Calculated properties

compound  symmetry  system  functional  formation energy per atom [eV per atom]
CuMgVO4  Cmcm  -  r²SCAN  -2.3
rhombohedral K$_3$GdI$_3$Br$_3$  R3  -  r2SCAN+rVV10  -1.8
Ga3AlO6  Cm  -  HSE06  -2.3
monoclinic Zr$_6$P$_2$O  C2/m  -  r²SCAN  -1.4
orthorhombic TiNbO$_4$  Cmmm  -  r²SCAN  -3.0
monoclinic Zr$_{30}$Nb$_6$C$_{35}$Br  Cm  ISPIN = 1  r²SCAN  -0.9
triclinic Zn$_7$Be$_8$NiS$_{16}$  P1  ISPIN = 1  r²SCAN  -1.0
cubic MnCoAl$_2$  Fm-3m  ISPIN = 1  r²SCAN  -0.2